Within r2SCAN, zincblende HgTe is found to have a bulk modulus of 40 GPa. Experimentally, it has a bulk modulus of 43 GPa (zincblende).